{"formula": "Ru2AlGe", "sg": "P4/mmm", "xc": "r²SCAN", "electric field gradient V_zz at Ru [×10²¹ V/m²]": -1.07, "η of the EFG at Ru": 0.00, "modulus of the ruthenium nuclear quadrupole coupling e²Qq/h [MHz]": 11.8, "highest NQR transition frequency for Ru [MHz]": 3.55, "electric field gradient V_zz at Al [×10²¹ V/m²]": 0.65, "η of the EFG at Al": 0.00}
{"formula": "Hg2RhF8", "sg": "P-1", "xc": "r²SCAN", "size of the spin moment per rhodium atom with spin-orbit interaction included [Bohr magnetons]": 0.56, "net spin magnetic moment including spin–orbit interaction [μB per formula unit]": 0.99}
{"formula": "AgHgSbSe2", "sg": "P21/m", "xc": "r2SCAN+rVV10", "electron band mass [m0]": 0.30}
{"formula": "monoclinic Th2CeSr3P6", "sg": "C2/m", "xc": "HSE", "calculated minimum direct band gap [eV]": 1.28, "calculated band gap with SOC [eV]": 0.95, "calculated lowest direct bandgap including spin-orbit interaction [eV]": 1.18}